[DFT-r2SCAN] Ge1 Sb2 Te4, v_Te× center (next to 3 Ge and 3 Sb) in a sheet, 28-atom cell (remark: doubtful): electron affinity χ = 4.2 eV
[r²SCAN+D3(BJ)] NbW2S4Se2 (Cm): D(E) averaged from about 0.4 eV below to about 0.4 eV above EF = 0.288 states/eV per atom
[DFT-PBEsol] B2 Co1 Mn1 Ni2(110) (Fmm2), 5.4 Å film: surface formation energy = 2.8 J/m^2
[revPBE+D3] antifluorite Na₂S(110), 9.3 Å film: ionization potential (IP) = 4.4 eV
[DFT-r2SCAN] Al3GaO6 (Cm), Pb substituting for Al (site 1 of 3), 1 in 9: net spin magnetisation per cell = 1 μB, maximum atom-resolved spin moment = 0.155 μB
[DFT-PBEsol] WReO6 (P4/mmm): D(E) averaged from about 0.4 eV below to about 0.4 eV above EF = 0.166 states/eV per atom
[DFT-PBE] ordered Ga₀.₅Al₀.₅Sb(11-20) (R3m), 8.8 Å film: electron affinity χ = 4.0 eV
[DFT-PBEsol] Ni1 Pd1 (C2/m): cell length a = 8.775 angstrom, lattice parameter b = 2.661 angstrom, unit-cell parameter c = 4.440 angstrom, ρ = 10.87 g/cm^3, mean nearest-neighbour (NN) spacing = 2.510 angstrom, conventional unit cell angle β = 103.3 degrees
[DFT-PBE] Nb2CN (Pmm2): D(E) averaged from about 0.4 eV below to about 0.4 eV above EF = 0.513 states/eV per atom
[DFT-r2SCAN] half-Heusler LaPtBi, Hᵢ× center, 24-atom cell: max. displacement of host atoms = 0.135 angstrom
[DFT (LDA)] C3 Nb1 Ta1 V1 (P3m1), neutral vanadium-on-niobium antisite, 24-atom cell: D(E) averaged from about 0.4 eV below to about 0.4 eV above EF = 0.412 states/eV per atom
[DFT (LDA)] ordered FeS₀.₅Se₀.₅ (P2₁/m), ultrathin sheet, 1 layer (remark: doubtful): work function Φ = 4.9 eV
[r²SCAN+D3(BJ)-ATM] Hf4PtS8Se2 (Cm): calculated minimum vertical band gap = 1.105 eV
[DFT-PBEsol] Al2 In1 O6 Sc1 (R3): bulk modulus K = 186 GPa
[DFT-PBEsol] Ca1 F6 Rb2 Zn1 (P4/mmm), v_Rb× center, 30-atom cell: net spin magnetisation per cell = 1.001 μB, maximum atom-resolved spin moment = 0.098 μB
[GFN1-xTB (tight binding)] N4 Pb1 Si2 (R3m): calculated band gap = 1.2 eV